Computed values

r2SCAN+rVV10 run on Ca4YTe5 in #139, species: Te finished: mean energy to give off all its Te as a solid = 3.71 eV per Te atom, mass of extractable tellurium relative to the initial mass of the compound = 71.9 %
HSE06 hybrid DFT run on DySCl in #14 (remark: 4f levels left out) finished: theoretical smallest valence-to-conduction band separation at the same k-point = 3.75 eV, theoretical band gap with SOC = 3.64 eV
r2SCAN meta-GGA run on (110) W7Mo surface in #229 finished: surface energy per unit area = 3.47 J/m2
r2SCAN+rVV10 run on GaGeSe in R-3m finished: formation energy = -0.44 eV/atom
HSE06 hybrid DFT run on BaAgP in P63/mmc finished: theoretical E_gap = 0.74 eV
r2SCAN meta-GGA run on Hg2GeO4 in #62 finished: shear modulus = 10 GPa, modulus of elasticity in tension = 29 GPa
r2SCAN meta-GGA run on La6BiSe3 in #11 (remark: the magnetic order is undecided) finished: total magnetic moment per atom = 0.14 Bohr magnetons per atom
r2SCAN meta-GGA run on (010) RbYZnTe3 surface in #63 finished: surface energy per unit area = 0.21 J/m2